Calculated properties

Formula, System, Functional, Remark, Impurity segregation energy at the most favourable site with respect to a substitutional lattice site in bulk Al3Sc (negative = exothermic) [eV]
substitutional Ru on the Sc site at the Σ5 (210)[001] symmetric tilt grain boundary in L1₂-ordered Al3Sc, one solute atom per 1.12 nm², r2SCAN meta-GGA, not checked against measurements, -0.73